An ultrathin sheet of PbZnTe2 (R3m) (3 layers) was studied in rVV10 (remark: doubtful), where its electron affinity χ equals 4.7 eV.
The (100) surface of GaP (P42/mnm) (13.3 Å film) was studied in PBEsol, where its electron affinity χ equals 4.0 eV. Experiment gives GaP (F-43m) an electron affinity of 3.4 eV ((100) face, cleaned and annealed surface, UV photoemission).
Within PBEsol, the (010) surface of Cs6AlSb3 (P21/m) (6.4 Å film) is found to have an electron affinity χ of 1.5 eV.
Within r2SCAN, ZrTa2SiC4 (11-20) (P3m1) (6.7 Å film) is found to have an electron affinity χ of 3.5 eV.
Within HSE06, a (11-20) thin film of KCuCl2 (about 10 Å thick (on the ordered crystal's own axes)) is found to have an electron affinity χ of 1.7 eV.
A (001) thin film of indium orthovanadate (about 7 Å thick) was studied in HSE06, where its electron affinity χ equals 4.4 eV.
Sr2MnTeO6 (1 0 0) (I4/m) (5.6 Å film) was studied in r2SCAN+rVV10 (remark: not the ground state), where its electron affinity χ equals 4.0 eV.
YScIn2N4 (1 0 0) (I-4m2) (4.7 Å film) was studied in PBEsol, where its electron affinity χ equals 3.1 eV.
ordered MgS0.5Te0.5 (1 1 0) (I-42d) (4.3 Å film) was studied in r2SCAN, where its electron affinity χ equals 2.8 eV.
Pb3SSe2 (0 1 0) (P21/m) (4.3 Å film) was studied in TPSS, where its electron affinity χ equals 3.0 eV.
Al3P2Sb (1 0 0) (Imm2) (12.1 Å film) was studied in mTASK, where its electron affinity χ equals 3.8 eV.
Within MGGAC, AgTlO2 (11-20) (R-3m) (5.1 Å film) is found to have an electron affinity χ of 4.7 eV.